Computed values

| compound | system | functional | remark | C_Q(⁷¹Ga) [MHz] | EFG asymmetry parameter η |
|---|---|---|---|---|---|
| amorphous InGaZnO4 | Ga atom (bonded to 5 O; 3.39 Å from the defect) at an O vacancy holding two H (charge 0; as two H on metals; the missing O was bonded to 1 In, 1 Ga and 1 Zn; nearest metals Ga at 1.9 Å, Zn at 2.3 Å, In at 2.5 Å, Ga at 2.8 Å and Ga at 3.1 Å) | r2SCAN | such values missed their lab check; a learned potential made the glass; includes a lasting rearrangement of the glass | -17.9 | 0.14 |